r²SCAN predicts that ordered Sc<sub>0.5</sub>In<sub>0.5</sub>N (P-4m2) has a harmonic average of the effective mass of holes over crystal directions of 1.121 m₀. MS0 gives NaSr<sub>2</sub>LaSe<sub>4</sub> (P2/m) a harmonic average of the effective mass of holes over crystal directions of 0.739 m₀. r²SCAN gives KBiZr<sub>2</sub>O<sub>6</sub> (P4mm) (remark: doubtful) a harmonic average of the effective mass of holes over crystal directions of 1.940 m₀. GGA-PBEsol gives MgHfO<sub>3</sub> (R-3) (remark: doubtful) a harmonic average of the effective mass of holes over crystal directions of 2.104 m₀.